DFT results

HSE06 ΔSCF on r2SCAN+rVV10 geometries predicts that a surface Al atom (bonded to 3 N, and to N of the adsorbate; 1.6 Å below the adsorbate-free surface's top heavy atom) beside intact adsorbed SiMe3(NMe2) on (0001) surface of AlN with three fluorine atoms for every four outermost aluminum atoms (surface coverage 1.00 nm⁻²) (remark: its lab check passed, but had no case like this; the slab has an unscreened polarization field; the slab's own field lowers the top's lines by roughly 0.55 eV against the substrate's; a bond of the surface opens) has a core-level Al 2p3/2 binding-energy shift (relative to the substrate's own line) of 0.39 eV.
r2SCAN meta-GGA predicts that the oxygen–oxygen complex (O_i–O_i) in hafnium oxide (No. 29) (charge -4, at a 3-fold site of O, C1 symmetry, local vibrational mode: the only one found about its light atoms) (remark: its lab check passed, but had no case like this; may lie within the host's longitudinal optical band) has an isotope shift of the harmonic wavenumber (¹⁸O in place of ¹⁶O at both of the defect's O) of -7.1 cm-1.
PBEsol ΔSCF on r2SCAN+rVV10 geometries gives a surface Ge atom (bonded to 3 Ge, and to Hf of the adsorbate; 0.3 Å above the adsorbate-free surface's top heavy atom) beside the adsorbed product of the step Ge-H* + Hf(NMe2)4 → Ge-Hf(NMe2)3* + HNMe2 on Ge(111), with one H on each top Ge atom (coverage 0.80 per nm²) (remark: its lab check passed, but had no case like this; a 3p hole stands in for the 3d one; the product may have lower forms) a core-level Ge 3d5/2 binding energy (from the vacuum level of the adsorbate-free surface, calibrated to one measured line) of 33.50 eV and a core-level Ge 3d5/2 binding-energy shift (relative to the substrate's own line) of -0.31 eV.
rev-vdW-DF2 predicts that SiF3 adsorbed on Si-terminated HfSi(210) (axes b < c < a) (remark: this method missed its lab check) has a formation energy (against HF(g), SiH4(g) and H2(g)) of -4.77 eV.